Computed values

At the r2SCAN+U level, O4RuTi (No. 109) shows a spin polarisation of a current along its best direction of 15 %, a largest altermagnetic splitting of 0.66 eV, a mean altermagnetic splitting of 0.213 eV and a lead of the best altermagnetic order over the best other of 23.4 meV per magnetic atom. At the r²SCAN level, Ca2FeNbO6 (P1) (remark: not an altermagnet) shows a spin polarisation of a current along its best direction of 0.00 %, a largest altermagnetic splitting of 0.00 eV and a mean altermagnetic splitting of 0.000 eV. According to r²SCAN, MnNiSc (No. 74) (remark: not an altermagnet) has a spin polarisation of a current along its best direction of 0.00 %, a largest altermagnetic splitting of 0.00 eV and a mean altermagnetic splitting of 0.000 eV. At the r2SCAN+U level, FeO4VZn (No. 74) (remark: not an altermagnet) shows a spin polarisation of a current along its best direction of 0.00 %, a largest altermagnetic splitting of 0.00 eV and a mean altermagnetic splitting of 0.000 eV. At the r2SCAN+U level, Cu5V2O10 (P21/c) (remark: not an altermagnet) shows a spin polarisation of a current along its best direction of 0.00 %, a largest altermagnetic splitting of 0.00 eV and a mean altermagnetic splitting of 0.000 eV. At the r²SCAN level, O5RuSr2 (No. 62) (remark: not an altermagnet) shows a spin polarisation of a current along its best direction of 0.00 %, a largest altermagnetic splitting of 0.00 eV and a mean altermagnetic splitting of 0.000 eV. According to r²SCAN, AsMn2O5 (No. 15) has a spin polarisation of a current along its best direction of 0.00 %, a largest altermagnetic splitting of 0.00 eV, a mean altermagnetic splitting of 0.000 eV and a lead of the best altermagnetic order over the best other of 0.0 meV per magnetic atom. At the r2SCAN+U level, FeMnO5P (No. 15) shows a spin polarisation of a current along its best direction of 0.00 %, a largest altermagnetic splitting of 0.00 eV, a mean altermagnetic splitting of 0.000 eV and a lead of the best altermagnetic order over the best other of -4.8 meV per magnetic atom.